Compound & Case & Method & Remark & Lower limit of log10 of the uptake rate on TiN(100) over that on Si3N4 at 150 °C & Lower limit of log10 of the uptake rate on TiN(100) over that on Si3N4 at 250 °C & Lower limit of log10 of the uptake rate on TiN(100) over that on Si3N4 at 350 °C & Upper limit of log10 of the uptake rate on TiN(100) over that on Si3N4 at 150 °C & Upper limit of log10 of the uptake rate on TiN(100) over that on Si3N4 at 250 °C & Upper limit of log10 of the uptake rate on TiN(100) over that on Si3N4 at 350 °C \\
\hline
clean TiN(100) slab versus an a-Si3N4 slab with mixed termination (4.3 NH2 + 4.3 NH per nm²) & initial uptake of tricarbonyl(1,3-cyclohexadiene)ruthenium with no inhibitor, under 10 Pa of precursor & transition-state theory on rev-vdW-DF2//r2SCAN+rVV10 (no better than guessing on published processes) & this method missed its lab check on sticking probabilities; first steps on ideal surfaces, not a film's selectivity; one patch of a glass that a learned potential made; the limits are for a further step that takes 1 s or no time; the slab has a lower form; this approach missed its lab check on selectivity; uptake on TiN(100) may be too high & 9.7 & 7.6 & 6.2 & 14.7 & 11.5 & 9.3 \\